formula; space group; theory; theoretical least direct gap [eV]
LiCuSiS3; P21; HSE; 3.29